Calculated properties

r2SCAN molecular dynamics run on Si₀.₅Ge₀.₅(100)-(2×1):H surface (initially one H per dimer atom) with HF added at a coverage of 3.3 nm⁻², recoil ejection of GeH2 from the surface, recoil: 6.368 eV to whole GeH₂, direction: outward normal, Ge-Si bonds to surface: 2, depth of group's Ge below highest atom: 3.16 Å, cell: 1.22 nm², temperature: 0 K, one trajectory finished: GeH₂ kinetic energy perpendicular to the surface at 309.34 fs = 0.11 eV, GeH₂ kinetic energy perpendicular to the surface at 405.34 fs = 0.10 eV, GeH₂ kinetic energy perpendicular to the surface at 510.34 fs = 0.08 eV, GeH₂ kinetic energy perpendicular to the surface at 627.34 fs = 0.06 eV